First-principles data

With r²SCAN+U, we obtain for RbCa2NpBr8 (#10) a Ca quadrupolar coupling constant CQ (absolute value) of 1.04 MHz and a position of the highest-frequency peak in the calcium NQR spectrum of 0.213 MHz.
Calculations on LiGa4AlTe8 (P-42m) with r²SCAN+rVV10 yield a Ga quadrupolar coupling constant CQ (absolute value) of 15.7 MHz, a position of the highest-frequency peak in the gallium NQR spectrum of 8.58 MHz, an aluminum electric field gradient (Vzz) of 0.076 ×10²¹ V/m², an asymmetry parameter η of the Al EFG tensor of 0.00, an Al quadrupolar coupling constant CQ (absolute value) of 0.269 MHz and a position of the highest-frequency peak in the aluminum NQR spectrum of 0.081 MHz.
With r²SCAN+rVV10, we obtain for BaGdCuTe3 (#63) a Gd quadrupolar coupling constant CQ (absolute value) of 54.2 MHz, a position of the highest-frequency peak in the gadolinium NQR spectrum of 27.8 MHz, a copper electric field gradient (Vzz) of -0.67 ×10²¹ V/m², an asymmetry parameter η of the Cu EFG tensor of 0.65, a Cu quadrupolar coupling constant CQ (absolute value) of 3.59 MHz and a position of the highest-frequency peak in the copper NQR spectrum of 1.92 MHz.
Calculations on Sc2Fe5CoB2 (#127) with r2SCAN yield a Co quadrupolar coupling constant CQ (absolute value) of 6.35 MHz, a position of the highest-frequency peak in the cobalt NQR spectrum of 1.36 MHz, a boron electric field gradient (Vzz) of -0.20 ×10²¹ V/m², an asymmetry parameter η of the B EFG tensor of 0.00, a B quadrupolar coupling constant CQ (absolute value) of 0.200 MHz and a position of the highest-frequency peak in the boron NQR spectrum of 0.100 MHz.
Calculations on Cu2Zn6Al (#12) with r2SCAN yield an Al quadrupolar coupling constant CQ (absolute value) of 20.0 MHz and a position of the highest-frequency peak in the aluminum NQR spectrum of 5.99 MHz.
Calculations on Hf3Ru3GeAs2 (P-62m) with r2SCAN yield a Ru quadrupolar coupling constant CQ (absolute value) of 54.2 MHz, a position of the highest-frequency peak in the ruthenium NQR spectrum of 16.2 MHz, a germanium electric field gradient (Vzz) of -7.95 ×10²¹ V/m², an asymmetry parameter η of the Ge EFG tensor of 0.00, a Ge quadrupolar coupling constant CQ (absolute value) of 37.7 MHz and a position of the highest-frequency peak in the germanium NQR spectrum of 6.28 MHz.
With r2SCAN, we obtain for La2Pd3Ga4Ge (#115) a Ge quadrupolar coupling constant CQ (absolute value) of 48.5 MHz and a position of the highest-frequency peak in the germanium NQR spectrum of 8.08 MHz.
With r2SCAN, we obtain for BaPdGaAl (#160) a Pd quadrupolar coupling constant CQ (absolute value) of 88.0 MHz, a position of the highest-frequency peak in the palladium NQR spectrum of 26.4 MHz, a gallium electric field gradient (Vzz) of 6.92 ×10²¹ V/m², an asymmetry parameter η of the Ga EFG tensor of 0.00, a Ga quadrupolar coupling constant CQ (absolute value) of 28.6 MHz and a position of the highest-frequency peak in the gallium NQR spectrum of 14.3 MHz.
With r²SCAN+U, we obtain for SrCeVO4 (#107) a V quadrupolar coupling constant CQ (absolute value) of 5.13 MHz and a position of the highest-frequency peak in the vanadium NQR spectrum of 1.10 MHz.
With r2SCAN, we obtain for Mg2PdAu8 (#12) a Pd quadrupolar coupling constant CQ (absolute value) of 94.1 MHz and a position of the highest-frequency peak in the palladium NQR spectrum of 27.7 MHz.
Calculations on LaSc(PO4)2 (#164) with r2SCAN yield a Sc quadrupolar coupling constant CQ (absolute value) of 16.4 MHz, a position of the highest-frequency peak in the scandium NQR spectrum of 3.52 MHz, a phosphorus electric field gradient (Vzz) of -1.77 ×10²¹ V/m² and an asymmetry parameter η of the P EFG tensor of 0.00.
Calculations on ZrNiIr (P63/mmc) with r2SCAN yield a Ni quadrupolar coupling constant CQ (absolute value) of 12.7 MHz and a position of the highest-frequency peak in the nickel NQR spectrum of 6.35 MHz.
Calculations on SbO(AsO4) (#19) with r2SCAN yield an As quadrupolar coupling constant CQ (absolute value) of 16.8 MHz and a position of the highest-frequency peak in the arsenic NQR spectrum of 9.07 MHz.
With r²SCAN+rVV10, we obtain for Cs6K3GaSb4 (#194) a K quadrupolar coupling constant CQ (absolute value) of 2.58 MHz, a position of the highest-frequency peak in the potassium NQR spectrum of 1.30 MHz, a gallium electric field gradient (Vzz) of 12.4 ×10²¹ V/m², an asymmetry parameter η of the Ga EFG tensor of 0.00, a Ga quadrupolar coupling constant CQ (absolute value) of 51.4 MHz and a position of the highest-frequency peak in the gallium NQR spectrum of 25.7 MHz.
With r2SCAN, we obtain for CuTi3S6 (#148) a S quadrupolar coupling constant CQ (absolute value) of 5.49 MHz and a position of the highest-frequency peak in the sulfur NQR spectrum of 2.75 MHz.
Calculations on RbCaBrCl2 (#99) with r²SCAN+rVV10 yield a Ca quadrupolar coupling constant CQ (absolute value) of 1.38 MHz, a position of the highest-frequency peak in the calcium NQR spectrum of 0.296 MHz, a bromine electric field gradient (Vzz) of 5.99 ×10²¹ V/m², an asymmetry parameter η of the Br EFG tensor of 0.00, a Br quadrupolar coupling constant CQ (absolute value) of 44.7 MHz and a position of the highest-frequency peak in the bromine NQR spectrum of 22.3 MHz.